DFT results

Calculations on a neutral Ti-on-Ta antisite defect in TaTi3Si2Ge2 (Pmmm) (supercell size: 32 atoms) with PBE yield an avg. 1NN radial relaxation around the defect (+ outward, − inward) of -0.009 Å and a largest displacement magnitude among host-lattice atoms of 0.033 Å.

With PBE+D3(BJ), we obtain for a 2D slab of BiSb5Te9 (Cm) (1-layer-thick film) a harmonic average of the effective mass of holes over crystal directions of 0.481 m₀.